First-principles data

crystal, space group, theory, E_form [eV per atom]
CN3Nb3Zr, "Amm2, #38", DFT-r2SCAN, -1.22